1. amorphous SiO$_2$ with 4.1 OH sites per square nanometer on which Ru(PhEt)(Et-chd) has chemisorbed by Ru-O bond formation and H transfer from surface O-H to the Et-chd ligand, reaction Ru(PhEt)(Et-chd·H)* + H2 → RuH(PhEt)* + Et-chd·H2, surface cell area 1.45 nm²: r2SCAN+rVV10 (remark: one patch of a glass that a learned potential made; the precursor's own reaction is doubtful; the slab has a lower form) d$_{TS}$(H–C) of the bond formed in the reaction 1.53 angstrom, d$_{TS}$(Ru–H) of the bond formed in the reaction 1.64 angstrom, interatomic H–H distance at the TS for a bond that breaks 1.06 angstrom, d$_{TS}$(Ru–C) of the bond cleaved in the reaction 2.35 angstrom, lower bound for the imaginary normal-mode frequency of the first-order saddle point 753 cm^-1, zero-point energy difference between the transition state and the separated reactants 0.12 eV